compound & symmetry & method & result \\
\hline
monoclinic GeO$_{4}$Si & C2, monoclinic & PBE0 & calculated minimum direct band gap 6.795 eV \\
monoclinic Bi$_{2}$Sc$_{4}$SeTe$_{8}$ & Cm, monoclinic & r2SCAN+D3(BJ) & density 6.028 g/cm³; average nearest-neighbor distance 2.873 Å; lattice parameter a 21.99 Å; lattice parameter b 4.168 Å; unit-cell parameter c 11.28 Å; conventional-cell β 115.2 deg \\